Computed values

Task: estimate the DFT-LDA result for the (010) surface of orthorhombic NiGe [Pnma] (5.2 Å film).
Answer: vacuum work function 4.79 eV

Task: estimate the r2SCAN+SOC result for P_Se (next to 3 Ti) in a sheet of TaTi2Se6 (P doping level: 8.33%).
Answer: vacuum work function 5.21 eV

Q: What does DFT (PBE) give for a (001)-oriented slab of WGeSi (approximately 12 Å in thickness, {101}-oriented in the parent tetragonal frame, tantalum in place of the outermost germanium)?
A: The vacuum work function is 3.62 eV.

Q: What does r2SCAN meta-GGA give for Os4Cd3Si3 (100) [C2/m] (21.0 Å thick layer)?
A: The vacuum work function is 3.83 eV.

Q: What does DFT (PBEsol) give for CsCl-type MgAu (110) (6.9 Å thick layer)?
A: The vacuum work function is 4.09 eV.

Q: What does PBE+D3(BJ) give for an ultrathin sheet of HfVSe4 [P2/m] (1-layer)?
A: The vacuum work function is 5.35 eV.

Task: estimate the revTPSS result for Pb_Bi (site 2 of 3) in a sheet of Bi3SbS6 (site fraction 1/6) (remark: doubtful).
Answer: vacuum work function 6.07 eV

Q: What does DFT (PBE) give for CrVP2 (010) [Imm2] (7.9 Å thick layer) (remark: doubtful)?
A: The vacuum work function is 4.75 eV.

Q: What does DFT (PBEsol) give for TiAuAg2 (110) [P4/mmm] (4.8 Å thick layer)?
A: The vacuum work function is 4.32 eV.

Q: What does r2SCAN+SOC give for ZrTiSi2 (100) [Pmn2_1] (5.5 Å thick layer)?
A: The vacuum work function is 3.87 eV.

Q: What does PBE+D3 give for As substituting for Se in a sheet of Ge2S3Se (1 in 6) (remark: doubtful)?
A: The vacuum work function is 5.58 eV.

Task: estimate the DFT (PBEsol) result for the (001) surface of HfTiSi4 [C2/m] (19.2 Å film).
Answer: vacuum work function 4.73 eV

Q: What does BLYP give for a (010) slab of nickel monosilicide (NiSi) [Pmmn] (4.9 Å thick layer)?
A: The vacuum work function is 3.97 eV.
Experimentally, NiSi (Pnma) has a work function of 4.82 eV.

Task: estimate the revPBE result for Hf2NbN3 (001) [Immm] (19.0 Å thick layer).
Answer: vacuum work function 2.84 eV

Task: estimate the DFT (PBE) result for the (111) surface of Mn [Fm-3m] (18.2 Å film) (remark: doubtful).
Answer: vacuum work function 5.08 eV
Measurements on Mn (I-43m) find a work function of 4.1 eV (photoelectric).

Q: What does DFT (PBEsol) give for a (001) film of TiSi2 (about 8 Å thick, with Zr for the outermost Ti)?
A: The vacuum work function is 3.50 eV.